formula	space group	system	method	remark	surface formation energy [J/m2]
TaAuAg (110) surface	P4/nmm	8.1 Å thick	vdW-DF3-opt2	doubtful: it includes the strain energy of another functional's geometry	1.87